Calculated properties

## TiW(100) (Fd-3m) [bcc (100)]/magnesium fluoride (110) (P4<sub>2</sub>/mnm) Schottky contact, lattice match 4
r²SCAN+rVV10 with HSE06 band edges results
remark: this method failed a lab check: a barrier's change between two metals on one substrate
n-type SBH: 2.17 eV
p-type SBH: 7.47 eV

## solid solution of palladium in copper at a temperature of 600 K
r2SCAN results
free energy change per solute atom on segregation from the bulk to grain boundaries: -0.188 eV
GB segregation energy at the energetically preferred site: -0.374 eV
lattice volume expansion per solute atom: 4.03 Å³

## aluminum(100) (Fm-3m) deposited on lanthanum oxybromide (001) (P4/nmm)
r²SCAN+rVV10 results
remark: this method failed a lab check: work of separation
work of separation W<sub>sep</sub>: 0.246 J/m2

## ZnInNS (Pna21)
r2SCAN results
calculated band gap: 1.1 eV

## RbSmS<sub>2</sub>(0001) (R-3m) deposited on alumina(0001) (R-3c)
r²SCAN+rVV10 results
work of separation W<sub>sep</sub>: 0.479 J/m2
minimum interfacial distance: 2.50 Å
interfacial dipole: -2.75 eV

## silicon(110) (Fd-3m) covered by copper gallium sulfide (110) (I-42d)
r²SCAN+rVV10 with HSE06 band edges results
E<sub>v</sub>(CuGaS<sub>2</sub>) - E<sub>v</sub>(Si): -0.696 eV
E<sub>c</sub>(CuGaS<sub>2</sub>) - E<sub>c</sub>(Si): 0.372 eV

## I4/mmm In(001) on Pm-3m BaSnO3(100)
r²SCAN+rVV10 results
remark: this method failed a lab check: work of separation
work of separation W<sub>sep</sub>: 1.20 J/m2

## beryllium on an a-HfSiO<sub>4</sub> substrate
r2SCAN results
remark: a learned potential made the glass; this method failed a lab check: effective work function on HfO₂
eWF: 3.92 eV